Simulation summary

[r2SCAN+rVV10] tetragonal Ag₂CdSiSe₄ (I-42m): nearest neighbours (Si–Se) = 2.29 Å, nearest neighbours (Ag–Se) = 2.62 Å, nearest neighbours (Cd–Se) = 2.67 Å
[r2SCAN meta-GGA] YbO (Fm-3m): nearest neighbours (Yb–O) = 2.39 Å
[r2SCAN meta-GGA] rhombohedral K₂BaCr₂O₈ (R-3m): nearest neighbours (Cr–O) = 1.64 Å, nearest neighbours (Ba–O) = 2.73 Å, nearest neighbours (K–O) = 2.78 Å
[r2SCAN meta-GGA] trigonal SrPt₂O₆ (P-31m): nearest neighbours (Pt–O) = 1.97 Å, nearest neighbours (Sr–O) = 2.52 Å
[r2SCAN+rVV10] monoclinic Bi₂Hg₃S₂Cl₈ (C2/m): nearest neighbours (Hg–S) = 2.39 Å, nearest neighbours (Bi–Cl) = 2.61 Å
[r2SCAN+rVV10] hexagonal KZnAs (P6₃/mmc): nearest neighbours (Zn–As) = 2.42 Å, nearest neighbours (K–Zn) = 3.50 Å
[r2SCAN+rVV10] monoclinic pentascandium octachloride (C2/m): nearest neighbours (Sc–Cl) = 2.46 Å
[r2SCAN meta-GGA] KCu2H3S2O10 (C2/m): nearest neighbours (H–O) = 0.98 Å, nearest neighbours (S–O) = 1.45 Å, nearest neighbours (Cu–O) = 1.95 Å, nearest neighbours (K–O) = 2.73 Å